Hf$_3$Nb$_2$Sb$_3$ (P4/nmm, No. 129) was studied in r2SCAN, where its formation energy equals -0.48 eV per atom.
Within r2SCAN, Zn$_3$Ta$_6$N$_4$ (R-3m, No. 166) is found to have a formation energy of -0.73 eV per atom.
Within r2SCAN, Gd16Si7O36(AsO4) (P1) is found to have a formation energy of -3.47 eV per atom.
NiPd$_{11}$Zn$_4$ (P-42m, No. 111) was studied in r2SCAN, where its formation energy equals -0.31 eV per atom.
CsTh2Co2Ni4Si4As2 (I4/mmm) was studied in r2SCAN, where its formation energy equals -0.67 eV per atom.
K$_3$ZnW$_2$O$_9$ (Cmme, No. 67) was studied in r2SCAN+U, where its formation energy equals -1.98 eV per atom.
Within HSE06, B$_3$As$_2$O$_6$F$_3$ (R-3c, No. 167) is found to have a formation energy of -2.14 eV per atom.
Hf$_3$Si$_4$AsTe (Cmcm, No. 63) was studied in r2SCAN, where its formation energy equals -0.68 eV per atom.
Zr3C2Bi2 (R-3m) was studied in r2SCAN, where its formation energy equals -0.79 eV per atom.
SrGdO$_2$F (Pnma, No. 62) was studied in r2SCAN, where its formation energy equals -3.60 eV per atom.
Within r2SCAN+U, MgTi$_3$O$_6$ (R-3, No. 148) is found to have a formation energy of -3.12 eV per atom.
CaNiGe$_3$ (I4mm, No. 107) was studied in r2SCAN, where its formation energy equals -0.44 eV per atom.
PbSnO3 (Imma) was studied in r2SCAN, where its formation energy equals -1.57 eV per atom.
Within r2SCAN+rVV10, Rb$_2$LiGdH$_6$ (Fm-3m, No. 225) is found to have a formation energy of -0.34 eV per atom.
Within r2SCAN, YCu6O8Cl (Fm-3m) is found to have a formation energy of -1.28 eV per atom.
Within r2SCAN, CeGeAsO$_6$ (P312, No. 149) is found to have a formation energy of -2.27 eV per atom.
Within r2SCAN, Co$_2$Ni$_5$Si (P4/mmm, No. 123) is found to have a formation energy of -0.20 eV per atom.
Within r2SCAN, KLa$_2$Sb$_3$O$_{11}$ (Pn-3, No. 201) is found to have a formation energy of -2.28 eV per atom.
Ho$_2$SiO$_4$Te (Pbcm, No. 57) was studied in r2SCAN, where its formation energy equals -3.18 eV per atom.
Within r2SCAN+rVV10, SiB$_5$CP$_5$ (P3m1, No. 156) is found to have a formation energy of -0.42 eV per atom.
Al2 N3 Pr1 (Cmc21) was studied in r2SCAN, where its formation energy equals -1.52 eV per atom.
Sr$_3$Se$_2$Br$_2$ (R-3m, No. 166) was studied in r2SCAN+rVV10, where its formation energy equals -2.37 eV per atom.
CaYAl (P6$_3$/mmc, No. 194) was studied in r2SCAN, where its formation energy equals -0.28 eV per atom.
Within OFR2, VMo2Si6 (C222) is found to have a formation energy of -0.43 eV per atom.